Within PET-OMat-S (machine-learned potential), a freestanding sheet of I2 Pb1 is found to have a formation energy of -0.81 eV per atom.
C6 Cr2 Ta3 Ti1 (space group #143) was studied in PBE, where its formation energy equals 0.04 eV per atom.
Co1 Te1 (space group #194) was studied in PBEsol, where its formation energy equals -0.13 eV per atom. In the lab, it shows a formation enthalpy of -0.197 eV/atom (298 K).
In5 N1 Sb4 (space group #160) was studied in TPSS (remark: doubtful: it includes the strain energy of another functional's geometry), where its formation energy equals 0.18 eV per atom.
Within MACE-MPA-0 (machine-learned potential), Nb1 O3 Sr1 (space group #127) is found to have a formation energy of -2.92 eV per atom.
Within PET-OMat-S+D3(BJ) (machine-learned potential), W2S3Te (space group Pmc21) is found to have a formation energy of -0.72 eV per atom.
Pb1 Se1 (space group #63) was studied in PW91 (remark: doubtful: it includes the strain energy of another functional's geometry), where its formation energy equals -0.52 eV per atom. As measured, Pb1 Se1 (Fm-3m) has a formation enthalpy of -102.9 kJ/mol (298 K).
A freestanding sheet of Mo2 S5 Se1 Ta1 was studied in PBE, where its formation energy equals -0.90 eV per atom.
Bi1 Na1 O2 (space group #12) was studied in LDA, where its formation energy equals -1.32 eV per atom.
Within r2SCAN, Bi2ScAlO6 (space group P-6m2) (remark: doubtful: it includes the strain energy of another functional's geometry) is found to have a formation energy of -2.29 eV per atom.
Within PET-OMat-S (machine-learned potential), Cd2 S3 Sr1 (space group #65) is found to have a formation energy of -0.86 eV per atom.
Within LDA, Ge2 N2 O1 (space group #44) is found to have a formation energy of -0.77 eV per atom.